DFT results

[Mg(C₆H₅O₇)(H₂O)₃]⁻ in aqueous solution, octahedral, singlet, ligand bound by 1 alcohol OH and 2 carboxyl O, protonated at coordinated alcohol O; ligand, in any protonation state: citrate by ωB97M-V/SMD//B3LYP-D4 with no outer waters -> lowest Wiberg bond order from Mg to the ligand's carboxyl O 0.10, highest Wiberg bond order from Mg to the ligand's carboxyl O 0.11, Wiberg bond order from Mg to the ligand's alcohol OH 0.08, Wiberg bond order from Mg to water 0.09